Computed values

compound & space group & method & result \\
\hline
Ni₉FeSn₂ & Immm & PBEsol+DMFT & largest screened d-shell local moment in the paramagnetic phase 2.478 μB; largest instantaneous d-shell magnetic moment 2.716 μB \\
ScTiCo₂ & I4/mmm & PBEsol+DMFT & largest screened d-shell local moment in the paramagnetic phase 0.382 μB; largest instantaneous d-shell magnetic moment 1.625 μB; effective mass enhancement 1.607 \\
TiW & P4/nmm & PBEsol+DMFT & largest screened d-shell local moment in the paramagnetic phase 0.248 μB; largest instantaneous d-shell magnetic moment 1.636 μB; effective mass enhancement 1.166 \\
AuPdSn & F-43m & PBEsol+DMFT & largest screened d-shell local moment in the paramagnetic phase 0.018 μB; largest instantaneous d-shell magnetic moment 0.667 μB; effective mass enhancement 1.018 \\